Computed values

- LaYIn2Bi4 (Pm), spin-orbit: if heavy: the bands' velocities (r2SCAN, with PBEsol's spin-orbit correction) r2SCAN plasma energy including any spin-orbit correction 3.28 eV
- Cu4HfSi2 (P42/mnm, #136): the bands' velocities (r2SCAN, with PBEsol's spin-orbit correction) r2SCAN plasma energy including any spin-orbit correction 4.19 eV
- GeNbSb (P4/nmm, #129), spin-orbit: if heavy: the bands' velocities (r2SCAN, with PBEsol's spin-orbit correction) r2SCAN plasma energy including any spin-orbit correction 1.95 eV
- B2C2Hf2Zr (R3m, #160), spin-orbit: if heavy: the bands' velocities (r2SCAN, with PBEsol's spin-orbit correction) r2SCAN plasma energy including any spin-orbit correction 3.99 eV
- AsIn2Te (R-3m, #166), spin-orbit: if heavy: the bands' velocities (r2SCAN, with PBEsol's spin-orbit correction) r2SCAN plasma energy including any spin-orbit correction 5.81 eV
- ordered Ba0.5Ca0.5Au2 (P6/mmm, #191): the bands' velocities (r2SCAN, with PBEsol's spin-orbit correction) r2SCAN plasma energy including any spin-orbit correction 4.43 eV
- C3NTh4 (R-3m, #166), spin-orbit: if heavy: the bands' velocities (r2SCAN, with PBEsol's spin-orbit correction) r2SCAN plasma energy including any spin-orbit correction 3.17 eV
- ordered ScTe0.5S0.5 (P63/mmc, #194), spin-orbit: if heavy: the bands' velocities (r2SCAN, with PBEsol's spin-orbit correction) r2SCAN plasma energy including any spin-orbit correction 2.09 eV
- Ta5W2Mo2B2 (Cmmm), spin-orbit: if heavy: the bands' velocities (r2SCAN, with PBEsol's spin-orbit correction) r2SCAN plasma energy including any spin-orbit correction 5.01 eV
- In4Se3Te2 (P-3m1, #164), spin-orbit: if heavy: the bands' velocities (r2SCAN, with PBEsol's spin-orbit correction) r2SCAN plasma energy including any spin-orbit correction 3.59 eV
- BaO3Ta (Pm-3m, #221), spin-orbit: if heavy: the bands' velocities (r2SCAN, with PBEsol's spin-orbit correction) r2SCAN plasma energy including any spin-orbit correction 4.75 eV
- HfTi4InGaC3 (R3m), spin-orbit: if heavy: the bands' velocities (r2SCAN, with PBEsol's spin-orbit correction) r2SCAN plasma energy including any spin-orbit correction 3.42 eV